Calculations on Mg2Cd2SnSiO8 (Imm2) with PBEsol yield a ΔEf of -1.99 eV/atom.